{"formula": "low-density a-InGaZnO4 (ρ = 5.24 g/cm³)", "case": "Ga atom (bonded to 4 O; 2.77 Å from the defect) at an O vacancy holding one H (charge +1; as H on metal; the missing O was bonded to 2 Ga and 1 Zn; nearest metals Ga at 1.7 Å, Zn at 1.8 Å, Ga at 2.8 Å, Zn at 3.4 Å and Ga at 3.7 Å)", "xc": "r2SCAN meta-GGA", "remark": "such values missed their lab check; a learned potential made the glass; the structure isn't a minimum in HSE06; includes a lasting rearrangement of the glass", "C_Q (e²qQ/h) of ⁷¹Ga [MHz]": 12.1, "asymmetry parameter η of the electric field gradient tensor": 0.21}